DFT results

## yttrium scandium indium nitride YSc₂InN₄ (I-4m2, no. 119), (100) face, 4.6 Å thick film
DFT-PBEsol results
theoretical energy gap: 1.0 eV